First-principles data

GGA-PBEsol predicts that Nb5Mo3 (P4/mmm) (at 1.5 GPa) has a near-Fermi-level density of states (DOS, window half-width ≈ 0.2 eV) of 0.719 states/eV per atom.